gas-phase dissociative electron attachment e⁻ + AsH2(OMe) → AsH(OMe) + H⁻
functional: CCSD(T)//ωB97X-D3(BJ)
remark: not checked against measurements
thermodynamic threshold energy at 0 K: 2.25 eV

CF3⁻ + As(CF3)2 fragmentation channel in DEA to gaseous As(CF3)3
functional: B2GP-PLYP-D3(BJ)//ωB97X-D3(BJ)
remark: not checked against measurements
thermodynamic threshold energy at 0 K: 0.87 eV